Computed values

At the r2SCAN+rVV10 on rescaled rev-vdW-DF2 geometries level, Ag in place of one Si atom in the top plane of the Si-terminated tetragonal WSi2(112) surface (remark: the same calculation in rev-vdW-DF2 missed its lab check on pure metals) shows a substitution energy (Ag taken from solid Ag, Si returned to solid Si) of 0.70 eV and a segregation energy (from the like site 4.4 Å deep, negative if this site is favored) of -2.47 eV. According to BEEF-vdW on rescaled rev-vdW-DF2 geometries, B in place of one Si atom in the top plane of the Si-terminated hexagonal MoSi2(10-11) surface (relaxed B position: off-site) (remark: the same calculation in rev-vdW-DF2 missed its lab check on pure metals; metastable, as a structure with a displaced host atom lies lower) has a substitution energy (B taken from gaseous BH3 minus 3/2 H2, Si returned to solid Si) of 0.21 eV and a segregation energy (from the like site 4.5 Å deep, negative if this site is favored) of -0.35 eV. According to rev-vdW-DF2, Ge substituting for one Si atom at a depth of 2.8 Å in Si/Ti-terminated C54-TiSi2(131) (indexed with a < b < c) (remark: this method missed its lab check on pure metals) has a substitution energy (Ge taken from solid Ge, Si returned to solid Si) of 0.33 eV and a segregation energy (from the like site 4.6 Å deep, negative if this site is favored) of 0.05 eV. At the BEEF-vdW on rescaled rev-vdW-DF2 geometries level, C in place of one Ta atom 3.7 Å below the N-terminated ε-TaN(10-11) surface (C relaxes off the site) (remark: the same calculation in rev-vdW-DF2 missed its lab check on pure metals; metastable, as a structure with a displaced host atom lies over 1 eV lower) shows a substitution energy (C taken from gaseous CH4 minus 2 H2, Ta returned to solid Ta) of 8.13 eV. At the rev-vdW-DF2 level, the (110) face of niobium with one oxygen atom incorporated substitutionally in its first atomic layer (relaxed O position: off-site) (remark: this method missed its lab check on pure metals; metastable, as the impurity lies lower away from the site) shows a substitution energy (O taken from gaseous H2O minus H2, Nb returned to solid Nb) of -1.07 eV and a segregation energy (from the like site 4.6 Å deep, negative if this site is favored) of -1.33 eV. According to RPBE on rescaled rev-vdW-DF2 geometries, a single Ti-for-Si substitution 0.6 Å under the mixed Co–Si termination of CoSi(100) (remark: the same calculation in rev-vdW-DF2 missed its lab check on pure metals; the clean slab may be magnetic) has a substitution energy (Ti taken from solid Ti, Si returned to solid Si) of 0.00 eV. At the r2SCAN+rVV10 on rescaled rev-vdW-DF2 geometries level, C-doped stepped Ru(10-15) (one dopant atom on the Ru site 3.9 Å below the surface) (relaxed C position: off-site) (remark: the same calculation in rev-vdW-DF2 missed its lab check on pure metals) shows a substitution energy (C taken from gaseous CH4 minus 2 H2, Ru returned to solid Ru) of 4.50 eV. At the BEEF-vdW on rescaled rev-vdW-DF2 geometries level, B in place of one Al atom in the top plane of the Al-terminated θ-CuAl2(001) surface (B relaxes off the site) (remark: the same calculation in rev-vdW-DF2 missed its lab check on pure metals) shows a substitution energy (B taken from gaseous BH3 minus 3/2 H2, Al returned to solid Al) of 0.34 eV. According to RPBE on rescaled rev-vdW-DF2 geometries, one indium atom replacing silicon 2.1 Å into CsCl-type RuSi from the (110) facet terminated by ruthenium and silicon (remark: the same calculation in rev-vdW-DF2 missed its lab check on pure metals) has a substitution energy (In taken from gaseous InH3 minus 3/2 H2, Si returned to solid Si) of 0.74 eV and a segregation energy (from the like site 4.2 Å deep, negative if this site is favored) of 0.13 eV. According to rev-vdW-DF2, Ti substituting for one Sc atom at a depth of 4.8 Å in Sc-terminated ScSi(010) (axes c < a < b) (remark: this method missed its lab check on pure metals) has a substitution energy (Ti taken from solid Ti, Sc returned to solid Sc) of 0.45 eV. According to BEEF-vdW on rescaled rev-vdW-DF2 geometries, the (100) face of molybdenum with one aluminum atom incorporated substitutionally in its first atomic layer (remark: the same calculation in rev-vdW-DF2 missed its lab check on pure metals) has a substitution energy (Al taken from solid Al, Mo returned to solid Mo) of -1.51 eV and a segregation energy (from the like site 4.6 Å deep, negative if this site is favored) of -1.36 eV. At the rev-vdW-DF2 level, a single gallium atom substituted into the tungsten lattice 3.1 Å beneath the (100) face (remark: this method missed its lab check on pure metals) shows a substitution energy (Ga taken from gaseous GaH3 minus 3/2 H2, W returned to solid W) of -0.80 eV and a segregation energy (from the like site 4.6 Å deep, negative if this site is favored) of -0.41 eV.